Calculations on violarite (FeNi2S4) (-0.5% (110) biaxial strain) with PBEsol yield a density of 5.095 g/cm3, an average nearest-neighbor distance of 2.131 Å, a shortest center-to-vertex distance in the S coordination polyhedron of 2.080 Å, a longest center-to-vertex distance in the S coordination polyhedron of 2.263 Å and an ε_zz (z normal to the (110) plane) of 0.521 %. Measurements on unstrained FeNi2S4 (violarite, Fd-3m) find a density of 4.8 g/cm³.